Simulation summary

UNiC₂ [No. 129] / r2SCAN / L* 76 / CIELAB a* 4 / b* value 2 / CIELAB chroma 4
NdAgSn [P63mc] / r2SCAN / L* 78 / CIELAB a* 0.00 / b* value 7 / CIELAB chroma 7
TbFe₄Al₈ [No. 139] / r2SCAN / L* 75 / CIELAB a* 4 / b* value 1 / CIELAB chroma 4
SrNi₂Ga₉ [No. 191] / r2SCAN / L* 86 / CIELAB a* 0.00 / b* value 1 / CIELAB chroma 1
ScSnO₂ [No. 166] / r2SCAN / L* 86 / CIELAB a* -3 / b* value 9 / CIELAB chroma 9
Y₅RuPd₄ [No. 123] / r2SCAN / L* 76 / CIELAB a* 2 / b* value 12 / CIELAB chroma 12
MnCoGa₂ [No. 123] / r2SCAN / L* 73 / CIELAB a* 1 / b* value 0.00 / CIELAB chroma 1
AuInSn [No. 2] / r2SCAN / L* 88 / CIELAB a* 1 / b* value 0.00 / CIELAB chroma 1
Y2Rh2Sn3 [C2/m] / r2SCAN / L* 75 / CIELAB a* 1 / b* value 2 / CIELAB chroma 2
Sr₂MgPd₂ [No. 12] / r2SCAN / L* 77 / CIELAB a* 2 / b* value 7 / CIELAB chroma 7
Sr₃Rh₃Cu₈ [No. 71] / r2SCAN / L* 78 / CIELAB a* 0.00 / b* value 1 / CIELAB chroma 1
La₃Ag₉Ga₂ [No. 71] / r2SCAN / L* 84 / CIELAB a* -1 / b* value 6 / CIELAB chroma 6
Sc₃Ru₃Ga₂B [No. 189] / r2SCAN / L* 75 / CIELAB a* 4 / b* value 2 / CIELAB chroma 5
Hf₅Sn₃ [No. 193] / r2SCAN / L* 78 / CIELAB a* -1 / b* value 5 / CIELAB chroma 5
TaAgAu [No. 129] / r2SCAN / L* 82 / CIELAB a* -1 / b* value 2 / CIELAB chroma 2
Cu₂ZnGaS₄ [No. 121] / r2SCAN / L* 41 / CIELAB a* 3 / b* value -13 / CIELAB chroma 13
TbRhGe [Pnma] / r2SCAN / L* 73 / CIELAB a* -1 / b* value 2 / CIELAB chroma 3
Sr2Pd6AuSb [C2/m] / r2SCAN / L* 79 / CIELAB a* -1 / b* value 3 / CIELAB chroma 3
YRuB [No. 187] / r2SCAN / L* 77 / CIELAB a* 5 / b* value -4 / CIELAB chroma 7
EuAs₂O₆ [No. 162] / r2SCAN / L* 33 / CIELAB a* -2 / b* value -8 / CIELAB chroma 8
Ba₃Zn₉In₂ [No. 71] / r2SCAN / L* 84 / CIELAB a* -2 / b* value -1 / CIELAB chroma 2
Ti₂Co [No. 63] / r2SCAN / L* 79 / CIELAB a* 2 / b* value 1 / CIELAB chroma 2
MgRh₆Ge₄ [No. 187] / r2SCAN / L* 76 / CIELAB a* -2 / b* value 4 / CIELAB chroma 5
HfTaNb₆ [No. 38] / r2SCAN / L* 77 / CIELAB a* 6 / b* value 0.00 / CIELAB chroma 6